Calculated properties

Compound & Space group & System & Method & Remark & Result \\
\hline
Sn$_2$AlAgNa$_4$ & C2/m & +2% axial strain along [001] at fixed cross-section & PBEsol & - & energy relative to the unstrained structure 1.209 meV atom⁻¹; uniaxial stress (+ tensile, − compressive) 0.925 GPa \\
ZrSe$_3$ & P2$_1$/m & uniaxial strain ε = -1% along [010] & GFN1-xTB (tight binding) & - & energy relative to the unstrained structure 0.673 meV atom⁻¹; uniaxial stress (+ tensile, − compressive) -0.952 GPa \\
ZrTi3O8 & P-4m2 & -3% uniaxial strain along [001] & rigid-ion Morse (force field) & - & energy relative to the unstrained structure 6.394 meV atom⁻¹; uniaxial stress (+ tensile, − compressive) -5.675 GPa \\
yavapaiite-type BaGeP$_2$O$_8$ & C2/m & -3% axial strain along [100] at fixed cross-section & PBEsol & - & energy relative to the unstrained structure 5.107 meV atom⁻¹; uniaxial stress (+ tensile, − compressive) -3.744 GPa \\
TaNbN2 & Imm2 & +2.4% biaxial strain in the (001) plane, other dimensions held & PET-OMat-S (machine-learned potential) & - & energy relative to the unstrained structure 31.33 meV atom⁻¹; mean in-plane stress σ$_∥$ (positive = tensile) 17.89 GPa \\
Ag$_6$STeI$_2$ & C2 & uniaxial strain ε = -0.75% along [001] & PET-OMAD-S (machine-learned potential) & - & energy relative to the unstrained structure 0.071 meV atom⁻¹; uniaxial stress (+ tensile, − compressive) -0.131 GPa \\
Pt$_7$Li & Fm$\bar{3}$m & uniaxial strain ε = +0.8% along [110] & GFN1-xTB (tight binding) & - & energy relative to the unstrained structure 0.431 meV atom⁻¹; uniaxial stress (+ tensile, − compressive) 0.797 GPa \\
tetragonal Ce$_2$BiO$_2$ & I4/mmm & ε$_{biax}$ = -3% in the (100) plane & PET-OMat-S (machine-learned potential) & - & energy relative to the unstrained structure 15.53 meV atom⁻¹; mean in-plane stress σ$_∥$ (positive = tensile) -4.320 GPa \\
ordered WSe$_{1.5}$S$_{0.5}$ & Cm & +0.8% (001) biaxial strain & PET-OMAD-S+D3(BJ) (machine-learned potential) & - & energy relative to the unstrained structure 1.996 meV atom⁻¹; mean in-plane stress σ$_∥$ (positive = tensile) 2.128 GPa \\
In5AlN3As3 & Cm & +1.5% uniaxial strain along [010] & SevenNet-0 (machine-learned potential) & - & energy relative to the unstrained structure 0.640 meV atom⁻¹; uniaxial stress (+ tensile, − compressive) 0.659 GPa \\
SnSi4Ge5 & I-4m2 & +3% biaxial strain in the (001) plane, other dimensions held & GFN1-xTB (tight binding) & - & energy relative to the unstrained structure 19.94 meV atom⁻¹; mean in-plane stress σ$_∥$ (positive = tensile) 4.052 GPa \\
CaF2 & Fm-3m & -1.5% uniaxial strain along [110] & PET-OMAD-S (machine-learned potential) & - & energy relative to the unstrained structure 0.921 meV atom⁻¹; uniaxial stress (+ tensile, − compressive) -1.516 GPa \\
Ge$_2$PBr & - & freestanding sheet, uniaxial Δa/a$_0$ = -2.4%, with a the shortest lattice vector & PBE & - & energy relative to the unstrained structure 3.854 meV atom⁻¹; σ$_{2D}$ (uniaxial, tensile positive) -2.382 N/m \\
GaInMg$_3$O$_6$ & R3m & uniaxial strain ε = -4.5% along [0001] & PBEsol & - & energy relative to the unstrained structure 13.13 meV atom⁻¹; uniaxial stress (+ tensile, − compressive) -7.610 GPa \\
TiLi$_4$CO$_6$ & C2 & -3% (001) biaxial strain & MACE-MPA-0 (machine-learned potential) & - & energy relative to the unstrained structure 7.524 meV atom⁻¹; mean in-plane stress σ$_∥$ (positive = tensile) -3.938 GPa \\
Mo$_3$W$_4$N$_7$ & P$\bar{6}$m2 & (11$\bar{2}$0) plane strained biaxially by +2.4%, remaining dimensions unchanged & CHGNet 0.3.0 (machine-learned potential) & - & energy relative to the unstrained structure 27.88 meV atom⁻¹; mean in-plane stress σ$_∥$ (positive = tensile) 15.73 GPa \\
ordered Hf$_{0.5}$Ti$_{0.5}$O$_2$ & Cm & (010) plane strained biaxially by +3%, remaining dimensions unchanged & r²SCAN & - & energy relative to the unstrained structure 28.46 meV atom⁻¹; mean in-plane stress σ$_∥$ (positive = tensile) 10.80 GPa \\
AlGaYN$_3$ & P2$_1$ & uniaxial strain ε = +0.8% along [010] & PET-OMAD-S (machine-learned potential) & - & energy relative to the unstrained structure 0.484 meV atom⁻¹; uniaxial stress (+ tensile, − compressive) 1.502 GPa \\
19H-SiC & - & +3% (0001) biaxial strain & PET-MAD-S 1.6+D3(BJ) (machine-learned potential) & - & energy relative to the unstrained structure 30.41 meV atom⁻¹; mean in-plane stress σ$_∥$ (positive = tensile) 15.08 GPa \\
Li4BaMgSi2 & Pmm2 & -2.4% biaxial strain in the (100) plane & MACE-MPA-0 (machine-learned potential) & doubtful: it relaxed to a cell whose proportions differ from the given one's by over 8% & energy relative to the unstrained structure 3.843 meV atom⁻¹; mean in-plane stress σ$_∥$ (positive = tensile) -1.293 GPa \\
VNb & Cmmm & +1.2% (010) biaxial strain & PBEsol & doubtful: the smearing may have much effect on the result & energy relative to the unstrained structure 3.586 meV atom⁻¹ \\
ordered W$_{0.5}$Mo$_{0.5}$ & Cmmm & +4.5% (010) biaxial strain & CHGNet 0.3.0 (machine-learned potential) & - & energy relative to the unstrained structure 50.34 meV atom⁻¹; mean in-plane stress σ$_∥$ (positive = tensile) 9.903 GPa \\
tetragonal CuI & - & +2% axial strain along [110] at fixed cross-section & r2SCAN+rVV10 & - & energy relative to the unstrained structure 0.669 meV atom⁻¹; uniaxial stress (+ tensile, − compressive) 0.562 GPa \\
AlCuAgPt & Pmmm & uniaxial strain ε = +0.5% along [010] & EAM (force field) & doubtful: it relaxed to a cell whose proportions differ from the given one's by over 8% & energy relative to the unstrained structure 0.108 meV atom⁻¹; uniaxial stress (+ tensile, − compressive) 0.467 GPa \\
CuIn4GaS8 & F-43m & +2% biaxial strain in the (111) plane, other dimensions held & PET-OMAD-S (machine-learned potential) & - & energy relative to the unstrained structure 8.512 meV atom⁻¹; mean in-plane stress σ$_∥$ (positive = tensile) 3.149 GPa \\
In$_3$Se$_2$S & Cm & +3% (001) biaxial strain & SevenNet-0+D3(BJ) (machine-learned potential) & - & energy relative to the unstrained structure 12.62 meV atom⁻¹; mean in-plane stress σ$_∥$ (positive = tensile) 2.193 GPa \\
wurtzite SiGe & P63mc & +1.2% biaxial strain in the (0001) plane & MACE-MPA-0 (machine-learned potential) & - & energy relative to the unstrained structure 3.365 meV atom⁻¹; mean in-plane stress σ$_∥$ (positive = tensile) 2.010 GPa \\
SnSeS & P1 & (001) plane strained biaxially by +1%, remaining dimensions unchanged & PET-OMat-S+D3(BJ) (machine-learned potential) & - & energy relative to the unstrained structure 2.143 meV atom⁻¹; mean in-plane stress σ$_∥$ (positive = tensile) 1.375 GPa \\
rocksalt ScN & - & uniaxial strain ε = +0.5% along [001] & PET-MAD-S 1.6 (machine-learned potential) & - & energy relative to the unstrained structure 0.278 meV atom⁻¹; uniaxial stress (+ tensile, − compressive) 1.733 GPa \\
TiZrHf$_2$O$_8$ & I$\bar{4}$2m & +2% (001) biaxial strain & MACE-MPA-0 (machine-learned potential) & - & energy relative to the unstrained structure 13.91 meV atom⁻¹; mean in-plane stress σ$_∥$ (positive = tensile) 9.703 GPa \\
Ag2Se & P212121 & +0.75% biaxial strain in the (001) plane & PBEsol & - & energy relative to the unstrained structure 0.431 meV atom⁻¹; mean in-plane stress σ$_∥$ (positive = tensile) 0.513 GPa \\
δ′-Ti2N & I41/amd & -3% biaxial strain in the (001) plane & PET-OMAD-S (machine-learned potential) & - & energy relative to the unstrained structure 33.31 meV atom⁻¹; mean in-plane stress σ$_∥$ (positive = tensile) -15.73 GPa \\